Crystal & Symmetry & System & Functional & Result & lab value \\
\hline
Ni2Ti2P3F3 & R3 & - & GGA-PBE & density of electronic states g(E) within roughly 0.2 eV on either side of the Fermi level 0.676 states/eV per atom & - \\
IrCuAl & Fmmm & - & GGA-PBE & density of electronic states g(E) within roughly 0.2 eV on either side of the Fermi level 0.422 states/eV per atom & - \\
ZrTi2V2N5 & Immm & - & WC & density of electronic states g(E) within roughly 0.2 eV on either side of the Fermi level 0.601 states/eV per atom & - \\
FeCoS2 & Imm2 & - & GGA-PBEsol & density of electronic states g(E) within roughly 0.2 eV on either side of the Fermi level 0.759 states/eV per atom & - \\
Mn3ZnN & Pm-3m & -3% biaxial strain in the (001) plane, other dimensions held & GGA-PBE & density of electronic states g(E) within roughly 0.2 eV on either side of the Fermi level 0.764 states/eV per atom; spin polarisation near the Fermi level -13.53 %; max. atomic spin moment ms 1.315 μ_B & unstrained Mn3ZnN (cubic, Pm-3m): ordered moment = 0.617 μB (for Mn, 4.2 K, Mn I site) \\
Co3Ni3GeSi2 & Pm & - & GGA-PBEsol & density of electronic states g(E) within roughly 0.2 eV on either side of the Fermi level 0.869 states/eV per atom; spin polarisation near the Fermi level -32.81 %; max. atomic spin moment ms 0.677 μ_B & - \\
Co2PdPtNi2 & P3m1 & -0.8% uniaxial strain along [0001] & r2SCAN+rVV10 & density of electronic states g(E) within roughly 0.2 eV on either side of the Fermi level 1.015 states/eV per atom; spin polarisation near the Fermi level -71.54 %; max. atomic spin moment ms 2.091 μ_B & - \\
NbMoN2 & P-6m2 & - & WC & density of electronic states g(E) within roughly 0.2 eV on either side of the Fermi level 0.455 states/eV per atom; ⟨vF⟩ 4.798 10⁵ m/s & - \\